{"formula": "Ru", "sg": "Fm-3m, No. 225", "case": "uniaxial tension along [111] superimposed on a constant hydrostatic tensile stress of 2 GPa, other stress components relaxed, stress and strain relative to the hydrostatic state", "xc": "DFT-r2SCAN", "remark": "past the first instability in r2SCAN", "transverse strain (along [1-10], at 20% tensile strain) [%]": -2.6, "transverse strain (along [1-10], at 22.5% tensile strain) [%]": -2.9}